Computed values

Formula & Space group & Theory & Result \\
\hline
potassium cesium phosphide (KCs$_{2}$P) & Fm$\bar{3}$m, No. 225 & DFT-PBEsol & hole mass (harmonic mean over directions) 0.843 m_e; elastic constant C11 12.51 GPa; elastic constant C12 14.24 GPa; elastic constant C44 12.92 GPa \\
calcium yttrium silver selenide (Ca$_{2}$YAgSe$_{4}$) & P2/m, No. 10 & r2SCAN+D3(BJ)-ATM & hole mass (harmonic mean over directions) 0.565 m_e \\